Calculated properties

reaction Rh(hfac)(CO)2* → Rh(hfac)(CO)* + CO* on Rh(211) precovered with 4.5 Si per nm², 1.78 nm² cell, hfac: hexafluoroacetylacetonate by optB88-vdW//rev-vdW-DF2 (remark: the same calculation in rev-vdW-DF2 missed its lab check on clean surfaces' barriers; DFT didn't follow the whole path) -> energy barrier for the surface reaction from the adsorbed initial state 0.22 eV, transition-state energy referenced to the vapour-phase reactant -3.10 eV
reaction ZrCpCl3* → Zr(cyclo[CCHCHCHCH])Cl3* + H* on Al-terminated D023-ZrAl3(110) by RPBE//rev-vdW-DF2 (remark: further bonds break past the saddle) -> energy barrier for the surface reaction from the adsorbed initial state 1.04 eV, transition-state energy referenced to the vapour-phase reactant 0.89 eV
reaction Ni(CH2CHCH2)(Cp)* → Ni(cyclo[CCHCHCHCH])(CH2CHCH2)* + H* on Ni-terminated δ-Ni2Si(100) (axes b < a < c) precovered with 2.9 N(CH3)2 per nm², A = 1.05 nm² by RPBE//rev-vdW-DF2 (remark: the layer rearranges into a higher form than its reference, and a lower one may exist; an adsorbate's ring lies on the surface, and has nearly left its metal; the reactant is unbound in this method, so this means little) -> energy barrier for the surface reaction from the adsorbed initial state 0.45 eV
reaction Ni(tmeda)Cl2* → Ni(tmeda)Cl* + Cl* on Ni/Si-terminated NiSi(111) precovered with 5.2 Cl per nm², 1.54 nm² cell, tmeda: tetramethylethylenediamine by r2SCAN+rVV10//rev-vdW-DF2 (remark: the same calculation in rev-vdW-DF2 missed its lab check on clean surfaces' barriers; the layer rearranges into a higher form than its reference, and a lower one may exist; the search may have missed a lower arrangement of the layer; may be bound too weakly, as this method favours another spin; the top lies below the separated reactants or products) -> energy barrier for the surface reaction from the adsorbed initial state -0.14 eV